{"formula": "zinc-blende SiGe(110) surface", "case": "7.9 Å thick hydrogen-passivated film", "xc": "HSE06@PBE", "electron affinity [eV]": 3.08}
{"formula": "AlN", "sg": "Fm-3m", "case": "(001) surface, 10.1 Å film", "xc": "rVV10", "electron affinity [eV]": 1.86, "experiment": "AlN (wurtzite, P63mc): electron affinity 1.9 eV (298 K)"}
{"formula": "GaAlNAs(11-20) surface", "sg": "No. 160", "case": "7.1 Å thick", "xc": "DFT-PBE", "electron affinity [eV]": 4.08}
{"formula": "quartz (SiO2)", "sg": "No. 154", "case": "(0001) facet, 9.2 Å thick", "xc": "PBEsol+D3(BJ)", "electron affinity [eV]": 4.78, "experiment": "SiO2 (amorphous): electron affinity 0.9 eV (300 K, approximate)"}
{"formula": "InGaSbAs", "sg": "P3m1", "case": "(11-20) surface, 4.3 Å film", "xc": "DFT (LDA)", "electron affinity [eV]": 3.94}
{"formula": "Al4As3Sb(010) surface", "sg": "No. 8", "case": "8.2 Å thick", "xc": "DFT-PBEsol", "electron affinity [eV]": 4.33}
{"formula": "Ge2SSe", "sg": "No. 26", "case": "two-dimensional crystal, number of layers: 1", "xc": "rev-vdW-DF2", "electron affinity [eV]": 3.48}
{"formula": "zinc-blende InP(110) surface", "sg": "No. 216", "case": "4.2 Å thick", "xc": "DFT-PBEsol", "electron affinity [eV]": 3.70, "experiment": "electron affinity 4.38 eV (single crystal, (110) face, photoelectric threshold minus gap)"}
{"formula": "Y2ScAlO6", "sg": "P-6m2", "case": "(11-20) surface, 3.5 Å film", "xc": "DFT-PBEsol", "electron affinity [eV]": 2.32}
{"formula": "Al4P2AsSb(010) surface", "sg": "No. 8", "case": "6.1 Å thick", "xc": "HSE06@PBE", "remark": "doubtful: the step to a band edge, which was taken from another method's bands, may not hold here", "electron affinity [eV]": 4.84}
{"formula": "rucklidgeite (PbBi2Te4)", "sg": "R-3m", "case": "sheet, 2 layers", "xc": "rev-vdW-DF2", "electron affinity [eV]": 4.63}
{"formula": "ScSbSeTe2", "sg": "No. 8", "case": "two-dimensional crystal, number of layers: 2", "xc": "DFT (LDA)", "remark": "doubtful", "electron affinity [eV]": 4.90}
{"formula": "LaY3O6(11-20) surface", "sg": "No. 156", "case": "3.7 Å thick", "xc": "r2SCAN+rVV10", "electron affinity [eV]": 1.41}
{"formula": "Ta3N5(001) surface", "sg": "No. 63", "case": "10.3 Å thick", "xc": "DFT (LDA)", "electron affinity [eV]": 4.04}
{"formula": "vacancy-ordered double perovskite Cs2PbCl6(111) surface", "case": "12.5 Å thick", "xc": "PBE0@PBE", "electron affinity [eV]": 4.99}
{"formula": "Li2MnO2F(010) surface", "sg": "No. 9", "case": "8.7 Å thick", "xc": "DFT-PBEsol", "electron affinity [eV]": 3.89}
{"formula": "tetragonal AgI", "sg": "P4/nmm", "case": "sheet, 1 layer", "xc": "PBE+D4", "electron affinity [eV]": 3.55}
{"formula": "β-Si3N4(0001) surface", "case": "5.8 Å thick", "xc": "PBE0@PBE", "electron affinity [eV]": 3.00, "experiment": "Si3N4 (amorphous): electron affinity 2.1 eV"}
{"formula": "Hf2Pt2SeS7", "case": "two-dimensional crystal", "xc": "PW91", "remark": "doubtful", "electron affinity [eV]": 4.99}
{"formula": "AlCl3", "sg": "No. 12", "case": "two-dimensional crystal, number of layers: 3", "xc": "PBE+D3(BJ)", "electron affinity [eV]": 2.55}
{"formula": "GeI2", "sg": "No. 166", "case": "two-dimensional crystal, number of layers: 2", "xc": "DFT (LDA)", "electron affinity [eV]": 3.88}
{"formula": "WMoS4", "sg": "Cm", "case": "sheet, 2 layers", "xc": "PBE+D3(BJ)", "remark": "doubtful", "electron affinity [eV]": 3.98}
{"formula": "InAl2Sb3(100) surface", "sg": "No. 44", "case": "4.4 Å thick", "xc": "PBEsol+D3(BJ)", "electron affinity [eV]": 3.50}
{"formula": "Na2LiCo3O6(100) surface", "sg": "No. 12", "case": "6.3 Å thick", "xc": "LDA+U", "electron affinity [eV]": 2.79}